Computed values

- Ti3AlC [R-3m], Pd substituting for Al, 1 in 7: GGA-PBEsol density of states within about 0.4 eV of the Fermi level 0.651 states/eV per atom